Calculated properties

Formula, Theory, Remark, Electron barrier height [eV], Hole barrier height [eV]
hexagonal Mg(10-10)/orthorhombic YFeO3(110) interface, r2SCAN+rVV10 with HSE06 band edges, this method failed a lab check: a barrier's change between two metals on one substrate, 0.875, 2.76